When InRh$_2$Nb$_2$Sb in No. 122 is calculated with GGA-PBEsol (remark: without LO-TO splitting), the maximum zone-center phonon frequency (no LO-TO splitting) is 238 cm^-1.
When CdSc2O4 in P-42m is calculated with MACE-MPA-0 (machine-learned potential) (remark: without LO-TO splitting), the maximum zone-center phonon frequency (no LO-TO splitting) is 612 cm^-1.
When Sr4Al5Cd in Amm2 is calculated with SevenNet-0 (machine-learned potential) (remark: doubtful: it relaxed to a cell whose proportions differ from the given one's by over 8%; without LO-TO splitting), the maximum zone-center phonon frequency (no LO-TO splitting) is 302 cm^-1.
We ran r²SCAN on W$_6$Nb$_7$O$_{30}$ in No. 143 (remark: without LO-TO splitting) and found that its maximum zone-center phonon frequency (no LO-TO splitting) is 953 cm^-1.